Calculated properties

## Rh-Cu compound Rh₂Cu₅ in P-1
HSE06 results
density of states within about 0.4 eV of the Fermi level: 0.522 states/eV per atom